r²SCAN+rVV10 run on alpha-PbO2-type polymorph of TiO2 with 4 zinc and 8 antimony co-substituted for titanium in every 12 formula units, stress-free, lowest-energy arrangement identified (remark: this method missed its lab check; these methods wrongly put other TiO2 phases below rutile; the α-PbO2-type cell's phonons weren't tested) finished: total energy referenced to the rutile polymorph = 161.9 meV per formula unit
r²SCAN+rVV10 run on TiO2:Dy,F (α-PbO2 structure, 1 Dy_Ti and 1 F_O per cell of 16 f.u.), stress-free, lowest-energy arrangement identified (remark: this method missed its lab check; the rutile cell can't hold a distortion that may lower it; these methods wrongly put other TiO2 phases below rutile; the α-PbO2-type cell's phonons weren't tested) finished: total energy referenced to the rutile polymorph = -44.0 meV per formula unit